CaFeOTe (P21/m), +2% biaxial strain in the (001) plane, other dimensions held; r²SCAN; avg. NN distance r$_{NN}$: 2.319 angstrom; minimum first-shell distance around Ca: 2.354 angstrom; distance from calcium to the furthest atom in its first coordination sphere: 2.355 angstrom
Hf5S6Te4 (P3m1), +2.25% biaxial strain in the (0001) plane, other dimensions held; r2SCAN+D3(BJ); avg. NN distance r$_{NN}$: 2.646 angstrom; minimum first-shell distance around Hf: 2.547 angstrom; distance from hafnium to the furthest atom in its first coordination sphere: 2.585 angstrom
La$_2$Pt$_2$Pd$_4$B (I4/mmm), biaxially strained by +2% in the (001) plane, cell otherwise fixed; r²SCAN; avg. NN distance r$_{NN}$: 2.398 angstrom; minimum first-shell distance around La: 3.066 angstrom; distance from lanthanum to the furthest atom in its first coordination sphere: 3.095 angstrom
In$_5$AlP$_4$Sb$_2$ (P3m1), constrained to the In$_5$AlAs$_4$Sb$_2$ lattice; r²SCAN; avg. NN distance r$_{NN}$: 2.620 angstrom; average P-site bond length (4 nearest neighbors): 2.624 angstrom
V$_5$Mn$_4$Cu (P4/mmm), constrained to the Ti$_5$Mn$_4$Cu lattice; r²SCAN; avg. NN distance r$_{NN}$: 2.561 angstrom; V-site bond distance averaged over the first neighbor shell: 2.721 angstrom
As4S3Te3, sheet, -3% biaxial strain in its plane; PBEsol; avg. NN distance r$_{NN}$: 2.521 angstrom; out-of-plane distance between the outermost atoms: 7.193 angstrom; minimum first-shell distance around As: 2.333 angstrom; distance from arsenic to the furthest atom in its first coordination sphere: 3.355 angstrom
Y$_4$GeBiSe$_2$ (Imma), biaxially strained by -3% in the (001) plane, cell otherwise fixed; r²SCAN; avg. NN distance r$_{NN}$: 2.864 angstrom; minimum first-shell distance around Y: 2.829 angstrom; distance from yttrium to the furthest atom in its first coordination sphere: 3.096 angstrom
ScAgO$_2$ (P6$_3$/mmc), constrained to the LuAgO$_2$ lattice; HSE06; avg. NN distance r$_{NN}$: 2.150 angstrom; average Sc-site bond length (6 nearest neighbors): 2.214 angstrom
Cs2SiS3 (C2/m), +3% uniaxial strain along [100], other dimensions held; HSE06; avg. NN distance r$_{NN}$: 2.582 angstrom; minimum first-shell distance around S: 2.074 angstrom; distance from sulfur to the furthest atom in its first coordination sphere: 2.198 angstrom
Al6Sn4TiHf (I-42m), on the lattice of HfTiGa4Al6; r²SCAN; avg. NN distance r$_{NN}$: 2.624 angstrom; average Sn-site bond length (9 nearest neighbors): 2.826 angstrom
BaCdPt (P4/nmm), biaxially strained by +2.4% in the (001) plane, cell otherwise fixed; r²SCAN; avg. NN distance r$_{NN}$: 3.066 angstrom; minimum first-shell distance around Pt: 2.885 angstrom; distance from platinum to the furthest atom in its first coordination sphere: 2.885 angstrom
Ba2CdS3 (Pnma), +1.8% shear strain between [100] and [001]; r²SCAN; avg. NN distance r$_{NN}$: 2.757 angstrom; minimum first-shell distance around Cd: 2.528 angstrom; distance from cadmium to the furthest atom in its first coordination sphere: 2.580 angstrom
InAlAsSb (P21/m), on the lattice of InAlPSb; PBEsol; avg. NN distance r$_{NN}$: 2.637 angstrom; average As-site bond length (5 nearest neighbors): 2.570 angstrom
Ir$_2$NiCu$_2$Al$_5$ (Cm), constrained to the Co$_2$NiCu$_2$Al$_5$ lattice; r²SCAN; avg. NN distance r$_{NN}$: 2.383 angstrom; Ir-site bond distance averaged over the first neighbor shell: 2.579 angstrom
La$_2$AsN (P4/mmm), +2.4% [110] uniaxial strain, lateral dimensions fixed; r²SCAN; avg. NN distance r$_{NN}$: 2.908 angstrom; minimum first-shell distance around La: 2.908 angstrom; distance from lanthanum to the furthest atom in its first coordination sphere: 2.978 angstrom
CrRu$_3$ (Pm$\bar{3}$m), constrained to the CrCo$_3$ lattice; PBEsol; avg. NN distance r$_{NN}$: 2.426 angstrom; average Ru-site bond length (12 nearest neighbors): 2.426 angstrom
trigonal barium disilicide, biaxially strained by +1.5% in the (11$\bar{2}$0) plane, cell otherwise fixed; r²SCAN; avg. NN distance r$_{NN}$: 2.751 angstrom; minimum first-shell distance around Ba: 3.336 angstrom; distance from barium to the furthest atom in its first coordination sphere: 3.357 angstrom
Al$_2$ZnSnN$_4$ (Pm), constrained to the Sc$_2$ZnSnN$_4$ lattice; PBEsol; avg. NN distance r$_{NN}$: 1.993 angstrom; average Al-site bond length (4 nearest neighbors): 2.038 angstrom
Na5CuO2Te (P4/mmm), +1.2% shear strain between [100] and [001]; HSE06; avg. NN distance r$_{NN}$: 2.273 angstrom; minimum first-shell distance around Na: 2.364 angstrom; distance from sodium to the furthest atom in its first coordination sphere: 2.417 angstrom
V$_2$Pt$_3$S$_4$Se$_6$ (P3m1), biaxially strained by +1.5% in the (0001) plane, cell otherwise fixed; r2SCAN+D3(BJ); avg. NN distance r$_{NN}$: 2.467 angstrom; minimum first-shell distance around Pt: 2.420 angstrom; distance from platinum to the furthest atom in its first coordination sphere: 2.500 angstrom
Ag$_2$SnSSe$_2$ (Cmc2$_1$), +1.12% [010]/[100] shear strain; HSE06; avg. NN distance r$_{NN}$: 2.526 angstrom; minimum first-shell distance around Ag: 2.607 angstrom; distance from silver to the furthest atom in its first coordination sphere: 2.715 angstrom
Si$_2$C$_3$ (Imma), biaxially strained by +2.4% in the (010) plane, cell otherwise fixed; r2SCAN+D3(BJ); avg. NN distance r$_{NN}$: 1.681 angstrom; minimum first-shell distance around C: 1.481 angstrom; distance from carbon to the furthest atom in its first coordination sphere: 1.545 angstrom
InOBr (Pmmn), on the lattice of TlOBr; r2SCAN+D3(BJ); avg. NN distance r$_{NN}$: 2.354 angstrom; average In-site bond length (4 nearest neighbors): 2.230 angstrom
Ta2NbSe4 (Pm), on the lattice of Ta2NbTe4; r²SCAN; avg. NN distance r$_{NN}$: 2.631 angstrom; Se-site bond distance averaged over the first neighbor shell: 2.810 angstrom